Simulation summary

According to PBE0-D3(BJ)//ωB97X-D3(BJ), the gas-phase dissociative ionization e⁻ + SiEt(NMe2) → Si(NMe2) + C2H5⁺ + 2 e⁻ (remark: not checked against measurements) has a thermochemical threshold energy at 0 K of 10.91 eV.
At the r²SCAN-D4/SMD//B3LYP-D4 level, HBr + Te(GeH3)(GeH2OH) → TeH(GeH3) + GeH2Br(OH) (in water) (undissociated species, c = 1 mol/L, pure H2O as implicit solvent only) (remark: checked against only a few measurements) shows a Gibbs energy of reaction at 25 °C of -26.8 kJ/mol.
According to CCSD(T)//ωB97X-D3(BJ), the gas-phase electron-impact dissociative ionization e + SF2Cl → SFCl⁺ + F + 2e (remark: not checked against measurements) has a thermochemical threshold energy at 0 K of 11.71 eV.
At the a mean-field microkinetic model on rev-vdW-DF2 (worse than guessing on published processes) level, thermal ALD of MoSi2 on Si-terminated tetragonal MoSi2(112) from MoBr4, then SiH4 (doses: 10 Pa for 2 s then 100 Pa for 10 s, with 5 s purges) (remark: this model missed its lab check; growth from the precursor alone may be false; some by-products' volatility is assumed; saturation is unsure, as dense layers rebuild the surface; no growth of MoSi2; that may be false, as this functional puts deposition too far uphill; not yet steady) shows a net Mo growth per cycle (200 °C) of 0.021 atoms/nm² and a net Si growth per cycle (200 °C) of 0.0063 atoms/nm².
According to DD-PBE0 on HSE06 geometries, sodium in an interstitial position in α-quartz silica (charge 0, spin 1/2, about C1 symmetry, nucleus: O with 2 Si at 1.60 to 1.61 Å, 3.75 Å from the atom with the most spin) (remark: this charge is never the stable one) has an isotropic ¹⁷O hyperfine coupling a of -10.2 MHz, an axial ¹⁷O hyperfine coupling b (A∥ = a + 2b) of -1.00 MHz, a quadrupole coupling eQVzz/h of ¹⁷O of -5.57 MHz and a net spin on the atom (in its Voronoi cell) of 0.026 electrons.
According to HSE06+D3(BJ)//r²SCAN+rVV10, a 2-atom Ru cluster on Si(100)-(2×1), with one F on each dimer atom (lowest form found, including any reaction with the surface) (remark: the same calculation in r2SCAN+rVV10 missed its lab check; an atom lies within the surface; it reacts with the surface, and a lower structure may well be missing; the program warned about an electronic state) has a binding energy per atom against isolated adatoms (positive if bound) of 0.32 eV and a binding energy per atom against free atoms (positive if bound) of 4.70 eV.
At the HSE06 level, near-interface V_O for SiO2 on the polar c-plane faces of 4H-SiC (2.5 Å into amorphous SiO2 from interface 2 (C face, (000-1), of 4H-SiC), site bonded to 2 Si) (remark: one site in one model) shows a net spin moment (charge state -1) of 1 μB, a shortest distance across the vacancy, Si-Si (charge state -1) of 2.69 Å and a largest Hirshfeld spin of one atom, on Si (charge state -1) of 0.30 μB.
At the B2GP-PLYP-D3(BJ)//ωB97X-D3(BJ) level, the gas-phase dissociative ionization e⁻ + MoCl5(OMe2) → MoCl4(OMe2) + Cl⁺ + 2 e⁻ (remark: not checked against measurements) shows a thermochemical threshold energy at 0 K of 14.84 eV.
According to r²SCAN+rVV10, a slab model of the monoclinic HfO2 (110) surface (P21/c, free-standing, 8 cation layers) (per face and per 38 Å² cell: 1 O exchanged, each for 2 F) (remark: not checked against measurements) has a change from the bulk in the spacing between cation layers 1 and 2 (counted from the surface, mean of both faces) of -6.9 %, a change from the bulk in the spacing between cation layers 2 and 3 (counted from the surface, mean of both faces) of 2.9 %, a change from the bulk in the spacing between cation layers 3 and 4 (counted from the surface, mean of both faces) of -1.6 % and a change from the bulk in the spacing between cation layers 4 and 5 (counted from the surface, mean of both faces) of 1.1 %.
According to rev-vdW-DF2, the reaction Ru(cyclo[C(CHCH3)CHCHCHCH])(EtCp)* → Ru(EtCp)* + cyclo[C(CHCH3)CHCHCHCH]* on Al-terminated RuAl(100) has a Ru-C distance in the transition state (breaking bond) of 3.07 Å, a magnitude of the transition state's imaginary frequency (rigid slab) of 12 cm-1, a net Bader charge on the adsorbate in the transition state of -2.77 e and a zero-point correction to the forward barrier of -0.01 eV.
According to r2SCAN, CoSi2 (cobalt disilicide) (Fm-3m, No. 225) (fluorite, sheared on the (001) plane in the [100] direction, all other stresses relaxed to zero) (remark: past the first instability in r2SCAN) has a true shear stress (at 10.5% shear strain) of 7.69 GPa, a true shear stress (at 14% shear strain) of 8.75 GPa, a true shear stress (at 15.8% shear strain) of 9.09 GPa, a true shear stress (at 17.5% shear strain) of 9.29 GPa, a true shear stress (at 21% shear strain) of 10.9 GPa and a true shear stress (at 24.5% shear strain) of 12.1 GPa.
According to LDA on rescaled PBEsol geometries, the non-close-packed step running along [11-2] on the (111) surface of Ir (iridium) (Fm-3m, No. 225) (one atomic layer in height, derived from (354) without reconstruction, steps separated by terraces of width 10.8 Å) (remark: the same calculation in r2SCAN+rVV10 missed its lab check) has a step formation energy per period of 1456 meV and a step formation energy per length of 310.8 meV/Å.
At the CCSD(T)//ωB97X-D3(BJ) level, the gas-phase electron-impact dissociative ionization IrBr(CO)3 + e⁻ → Br⁺ + Ir(CO)3 + 2e⁻ (remark: not checked against measurements) shows a thermochemical threshold energy at 0 K of 15.21 eV.
According to PBEsol ΔSCF on r²SCAN+rVV10 geometries, a Cl atom (bonded to B, and to Ru of the surface; one of 3 alike) of intact adsorbed BCl3 on clean (0001) surface of ruthenium (surface coverage 0.99 nm⁻²) (remark: not checked against measurements; at best metastable, as a reacted form is lower) has a core-level Cl 2p3/2 binding-energy shift (relative to Cl bonded to B in gaseous BCl3, after adding the adsorbate-free surface's work function) of -2.39 eV.
At the CCSD(T)//ωB97X-D3(BJ) level, WO2Cl2 + CO → WOCl2 + CO2 (O transfer, gas phase) (remark: the same calculation in ωB97M-V missed its lab check on activation energies; strong spin-orbit coupling is left out; its basis overbinds saddles with such heavy atoms, so the barrier is probably too low) shows an activation enthalpy at 298 K (from separated reactants, triplet path) of 323.8 kJ/mol.
According to r²SCAN+rVV10, Mo(110) under a methylated silica monolayer that faces it with 2 methyl groups and 2 hydroxyl groups per Si8O12 cell (model low-k film) (remark: an idealized interface) has a shortest Mo-C distance of 2.85 Å, a shortest Mo-H distance of 2.35 Å, a shortest Mo-O distance of 2.37 Å, a shortest Mo-Si distance of 3.77 Å, a work function including the monolayer's own dipole of 2.94 eV and a Bader charge of the monolayer per cell of -0.39 e.
At the RPBE on rescaled r²SCAN geometries level, the V_Rh–O complex in RhAl (rhodium aluminide) (Pm-3m, No. 221) (oxygen with 4 Al and 1 Rh in its coordination shell) (remark: not checked against measurements) shows a binding energy of interstitial O to the vacancy (positive if they attract, without zero-point energy) of 2.13 eV and a binding energy of interstitial O to the vacancy (positive if they attract, with zero-point energy from r2SCAN) of 2.15 eV.
According to HSE06 + transition-state theory with a kT/h prefactor, an unsaturated Si bond with three Si back-bonds near the SiO2/Si0.75Ge0.25(001) interface, Si0.75Ge0.25 being strained to Si (0.8 Å into the Si0.75Ge0.25 from interface 2, total charge 0, reaction: Si-F + H2O → Si-OH + HF) (remark: one path at one site in one model; may include a change elsewhere in the stack; not checked against measurements) has a log10 of the zero-point-corrected forward rate per second (at 125 °C) of 4.5, a log10 of the zero-point-corrected forward rate per second (at 400 °C) of 8.2, a log10 of the zero-point-corrected reverse rate per second (at 125 °C) of 7.7 and a log10 of the zero-point-corrected reverse rate per second (at 400 °C) of 10.1.
At the PBEsol at r²SCAN's lattice level, the vacancy-phosphorus pair (Vac_Si–P_Si) in 4H-silicon carbide (P63mc, No. 186) (4H polytype, charge 0, Cs symmetry, atom: the defect's P, with 4 C as neighbours) (remark: the ground state's spin is unsure) shows a single-atom (Einstein) wavenumber (stiffest axis, with all other atoms held) of 525 cm-1.
According to RPBE//r²SCAN+rVV10, the etch step (*Ge)(*GeH)(*Si)Si(OH) + HF(g) + HF(g) → (*Ge)(*GeH)SiF(OH) + *SiH + HF(g) (HF breaking the Si-Si back bond, with a second HF as the proton's relay) on dimer-reconstructed (100) face of Si0.5Ge0.5 with OH bound to each dimer's silicon atom and H to its germanium partner, alternating sides along the row (initial coordination shell of Si: O at 1.66 Å, Si at 2.36 Å, two Ge at 2.40 and 2.47 Å, rupture of the 2.36 Å bond, supercell area 1.22 nm²) (remark: not checked against measurements; one random arrangement of the alloy) has a co-adsorption energy of both molecules before reaction (negative if bound) of -0.70 eV, a reaction energy (from the separated reactants to the separated products) of -0.43 eV, a reaction energy (from the separated reactants to the separated products, at the best site found) of -0.56 eV and a reaction energy (from the separated reactants to the adsorbed products, before desorption) of -0.64 eV.
At the HSE06+rVV10 on r²SCAN+rVV10 geometries level, one Sn atom on free-standing monolayer 1T-HfS2 with two S vacancies, one in each face and as close as they can be (remark: not checked against measurements; may not be converged; assumes that the spin changes freely; leaving the opening costs more) shows a barrier to pass through the sheet from where it lands of 0.75 eV.
At the HSE06 level, chlorine substituting for oxygen in amorphous indium gallium zinc oxide (In:Ga:Zn = 2:3:1) (host O site with Ga/Zn/In/In neighbours originally at 1.86/2.05/2.10/2.30 Å, EF at CB minimum, w.r.t. ½Cl2 and ½O2) (remark: a learned potential made the glass; not checked against measurements; one site in one model) shows a formation energy (charge +1) of 2.50 eV.
According to r²SCAN+rVV10, the reaction Si-F + NH3 → Si-NH2 + HF of one molecule with one Si-F bond in 7 at.% F-doped silica glass (SiOF) modeled as Si36F8O68 (one representative site, reacting bond 1.58 Å, attacked Si coordinated by F (1.58 Å) and 3 O (1.61, 1.61, 1.61 Å), leaving F by 1 Si) (remark: not checked against measurements; the glass is a bond-switching model) has an energy of the molecule beside the bond before it reacts (relative to the free gas and the empty glass) of -0.55 eV.
At the r2SCAN level, TaN (tantalum nitride) (P-6m2, No. 187) (WC prototype, uniaxial deformation normal to the (11-20) plane, zero transverse strain) shows a volume change (at 18% tensile strain) of 18.0 %, a volume change (at 21% tensile strain) of 21.0 %, a volume change (at 24% tensile strain) of 24.0 %, a volume change (at 27% tensile strain) of 27.0 %, a volume change (at 30% tensile strain) of 30.0 % and a volume change (at 33% tensile strain) of 33.0 %.
At the PBEsol level, a substitutional scandium dopant in fcc nickel (remark: the same calculation in RPBE missed its lab check) shows a relaxation volume of 6.9 Å³, a slope of the formation energy with tensile biaxial strain in the (111) plane of -138 meV/% and a slope of the formation energy with tensile strain under uniaxial stress along [100] of -27 meV/%.
At the ωB97M-V//ωB97X-D3(BJ) level, the gas-phase dissociative ionization e⁻ + In(O)H → InH + O⁺ + 2 e⁻ (remark: not checked against measurements) shows a thermochemical threshold energy at 0 K of 17.03 eV.
According to transition-state theory on rev-vdW-DF2//r²SCAN+rVV10, bis(ethylcyclopentadienyl)ruthenium adsorbed on a full inhibitor layer of aniline (bound by aniline + OH* → C6H6N* + H2O; 2.3 per nm²), less one molecule per cell, on hydroxylated monoclinic ZrO2(-111), with 4.5 bridging OH per nm² (1.33 nm² cell) (remark: not checked against measurements; with estimated vibrations) has a Arrhenius activation energy of molecular desorption (250 °C) of 0.93 eV, a log10 of the rate constant of molecular desorption in s⁻¹ (150 °C) of 7.2, a log10 of the rate constant of molecular desorption in s⁻¹ (250 °C) of 9.3 and a log10 of the rate constant of molecular desorption in s⁻¹ (350 °C) of 10.7.
At the PBEsol ΔSCF on r²SCAN+rVV10 geometries level, a C atom (in C2H5; bonded to 3 H and C) of reacted AlEt3 (split into C4H10Al (on O) and C2H5 (on Ga)) on a-InGaZnO4 with OH coverage of 6.9 nm⁻² (surface coverage 0.86 nm⁻²) (remark: its lab check passed, but had no case like this; one small patch, and a learned potential made the glass; the surface is metastable, as it has a lower form; other products may be lower) shows a core-level C 1s binding energy (from the vacuum level of the adsorbate-free surface, calibrated to one measured line) of 289.59 eV.
At the PBEsol level, AlN (wurtzite), Ca content 12.5% and Si content 12.5% of cation sites (stress-free, Al36Ca6Si6N48 SQS supercell, one configuration, monodomain) (remark: not checked against measurements) shows an elastic constant C11 of 309 GPa, an elastic constant C12 of 131 GPa, an elastic constant C13 of 106 GPa, an elastic constant C33 of 294 GPa and an elastic constant C44 of 91 GPa.
According to r²SCAN+rVV10, polar orthorhombic HfO2 (space group 29) with cation-site Al at 12.5% and compensating O vacancies on 3.12% of the O sublattice (film orientation (111), -2% biaxial strain, Hf28Al4O62 simulation cell, one quasi-random structure) (remark: a more distorted form of the stress-free polar phase is lower) has a volume per cation site of 31.93 Å³, a mean polar displacement of the anions from their fluorite sites of 0.222 Å and a mean in-plane stress (positive if tensile) of -7.8 GPa.
According to r²SCAN+rVV10, the etch step (*N)2(*NH)ZrF + HF(g) → (*N)2ZrF2···*NH2 (HF adding across the Zr-N back bond (to *NH); Zr in place of the reacting Si atom; the site also has a dative bond to *NH) on β-Si3N4(0001) with 6.0 NH2 and 6.0 NH per nm² (1.50 nm² cell) has a change in the cell's outward dipole (with the products adsorbed, from the surface before the step) of -0.16 e Å.
According to RPBE//rev-vdW-DF2, cyclo[CH(CH3)CH2CH2CH2CH2] adsorbed on Sc/Si-terminated ScSi(010) (axes c < a < b) (remark: the same calculation in rev-vdW-DF2 missed its lab check) has an adsorption energy (negative if bound) of 0.15 eV and a formation energy (against CH4(g) and H2(g)) of 5.00 eV.